Computed values

- a-InGaZnO₄ model prepared by cooling at 270 K/ps, O atom (bonded to 2 In, 1 Ga and 1 Zn at 1.86 to 2.35 Å), sample 3, generated by quenching, no defect introduced: LAK on r2SCAN geometries (remark: such values missed their lab check; a learned potential made the glass) nuclear quadrupole coupling constant C_Q of ¹⁷O -1.82 MHz